According to RPBE//rev-vdW-DF2, dissociation of adsorbed cyclo[CH2CH2CH2CHCH] into adsorbed cyclo[CH2CH2CHCHCH] and adsorbed H on the Al/Cu-terminated η2-CuAl(001) slab (axis convention b < c < a) has an energy barrier for the surface reaction from the adsorbed initial state of 1.14 eV and an Ea,app (from the gas-phase reactant) of 0.77 eV.
At the RPBE//rev-vdW-DF2 level, the reaction Ru(EtCp)(dmpd)* → Ru(dmpd)* + (EtCp)* on Ru(10-11) (dmpd: 2,4-dimethylpentadienyl) (remark: a lower path, on which other bonds change too, may exist; DFT didn't follow the whole path; the reactant is unbound in this method, so this means little) shows an energy barrier for the surface reaction from the adsorbed initial state of 0.95 eV.
At the rev-vdW-DF2 level, the reaction Mo(CH2CHCH2)Cp(CO)2* → Mo(CH2CHCH)Cp(CO)2* + H* on Mo(110) precovered with 9.1 CO per nm² (1.75 nm² cell) (remark: this method missed its lab check on clean surfaces' barriers) shows an energy barrier for the surface reaction from the adsorbed initial state of 0.50 eV and a ΔΔE_TS (covered − clean, each vs. gas phase) of 1.89 eV.
According to r²SCAN+rVV10//rev-vdW-DF2, Ir(CH2CH)* → Ir* + CH2CH* on the Ir(100) surface (remark: the same calculation in rev-vdW-DF2 missed its lab check) has an energy barrier for the surface reaction from the adsorbed initial state of 0.45 eV.
According to optB88-vdW//rev-vdW-DF2, the reaction Cu(P(CH3)3)(acac)* → Cu(acac)* + P(CH3)3* on Al/Cu-terminated θ-CuAl2(101) (acac: acetylacetonate) (remark: the same calculation in rev-vdW-DF2 missed its lab check) has an energy barrier for the surface reaction from the adsorbed initial state of 0.26 eV and an Ea,app (from the gas-phase reactant) of -2.60 eV.
At the RPBE//rev-vdW-DF2 level, the surface step Ni(CO)4(ads) → Ni(CO)3(ads) + CO(ads) on Ni/Si-terminated NiSi(111) with a preadsorbed N(CH3)2 coverage of 2.6 nm⁻² (simulation cell of 1.16 nm² in the surface plane) (remark: the layer rearranges into a higher form than its reference, and a lower one may exist; the reactant is unbound in this method, so this means little) shows an energy barrier for the surface reaction from the adsorbed initial state of 1.88 eV.
According to r²SCAN+rVV10//rev-vdW-DF2, the reaction SiH3CH3* → CH3* + SiH3* on Si-terminated MnP-type RhSi(011) (axes b < a < c) precovered with 12.6 Si per nm² (1.58 nm² cell) (remark: the same calculation in rev-vdW-DF2 missed its lab check on clean surfaces' barriers; the search may have missed a lower arrangement of the layer) has an energy barrier for the surface reaction from the adsorbed initial state of 1.66 eV, an Ea,rev (from separately adsorbed products) of 2.64 eV and an Ea,app (from the gas-phase reactant) of 1.32 eV.
At the r²SCAN+rVV10//rev-vdW-DF2 level, the transfer of one hydrogen atom from (CH3)2NNH2* to the surface, leaving CH3N(CH2)NH2*, on Rh(111) initially covered with 1.9 Cp rings/nm² (simulation cell of 1.57 nm² in the surface plane) (remark: the same calculation in rev-vdW-DF2 missed its lab check on clean surfaces' barriers; the slab's lower magnetic state isn't used) shows an energy barrier for the surface reaction from the adsorbed initial state of 0.71 eV.
At the RPBE//rev-vdW-DF2 level, AlClF2* → AlClF* + F* on Al/Ru-terminated RuAl(110) (remark: the top lies below the separated reactants or products) shows an energy barrier for the surface reaction from the adsorbed initial state of 0.53 eV and an Ea,app (from the gas-phase reactant) of -0.64 eV.
According to rev-vdW-DF2, the reaction SiH2Cl2* → SiHCl2* + H* on Si-terminated tetragonal WSi2(112) precovered with 18.5 W per nm² (1.24 nm² cell) (remark: this method missed its lab check on clean surfaces' barriers; the surface itself rearranges; an adsorbed state may be short-lived; it may split as it lands; the layer is metastable; only an estimate, as no saddle converged; a reactant or product has no intact minimum; further bonds break past the saddle) has an energy barrier for the surface reaction from the adsorbed initial state of 0.07 eV.
At the RPBE//rev-vdW-DF2 level, SiHCH3_ads → CH3_ads + SiH_ads on ScSi(010) (Sc/Si-term., c < a < b) shows an energy barrier for the surface reaction from the adsorbed initial state of 0.56 eV.
At the rev-vdW-DF2 level, SiCl* → Cl* + Si* on Co/Si-terminated CoSi2(110) (remark: this method missed its lab check) shows an energy barrier for the surface reaction from the adsorbed initial state of 0.95 eV.